Simulation summary

crystal, symmetry, theory, remark, In2BiSe–In2BiS mixing energy (I41/amd endmembers as reference) [meV atom⁻¹]
ordered In2BiSe0.25S0.75, "C222, No. 21", AM05, doubtful: it includes the strain energy of another functional's geometry, 1.362